{"compound": "Pd2As", "space_group": "Fm-3m, no. 225", "method": "PBEsol", "net magnetic moment μ [μB per atom]": 0.00}
{"compound": "ZnCa", "space_group": "Cmcm, no. 63", "method": "r2SCAN", "net magnetic moment μ [μB per atom]": 0.00}